formula  space group  system  method  remark  equilibrium activation energy of diffusion by Ti vacancies, from its most stable site (Ti-rich) [eV]  equilibrium activation energy of diffusion by Ti vacancies, from its most stable site (Si-rich) [eV]
Ti5Si3  P63/mcm  dissolved Hf, rich limits set by the pure elements or spontaneous vacancies, ignoring other compounds  PBEsol on r2SCAN geometries  the same calculation in r2SCAN missed its lab check; this route is in doubt  5.87  4.53